Within LAK, Pd substituting for Si in Hf2Si (I4/mcm) (25% Pd) is found to have a density of electronic states g(E) within roughly 0.4 eV on either side of the Fermi level of 0.614 states/eV per atom.